Calculated properties

DFT-HSE06 predicts that AgAsSr (P6₃/mmc) has a calculated lowest direct band-gap energy E_dir of 0.284 eV. DFT-HSE06 gives NbO₅Ta (Immm) (3 GPa) a calculated lowest direct band-gap energy E_dir of 3.439 eV. When LiGaO2 (orthorhombic, Pna21) is measured, the band gap is 5.6 eV. GW (G₀W₀@PBE) gives LiGaO2 (P3m1) a calculated lowest direct band-gap energy E_dir of 2.491 eV. r²SCAN+rVV10 gives Cl₃F₃Y₂ (P6̄m2) a calculated lowest direct band-gap energy E_dir of 4.741 eV. DFT-r2SCAN gives Ag₂Br₄Cl₂Sn (I4/mmm) a calculated lowest direct band-gap energy E_dir of 1.631 eV. DFT-HSE06 predicts that Cs2Ag2TiS4 (P42/mcm) has a calculated lowest direct band-gap energy E_dir of 2.903 eV. HSE06@PBE predicts that C₇Sn (P4̄3m) has a calculated lowest direct band-gap energy E_dir of 2.451 eV. DFT-HSE06 predicts that Hf4Se7Te (Cm) has a calculated lowest direct band-gap energy E_dir of 0.618 eV.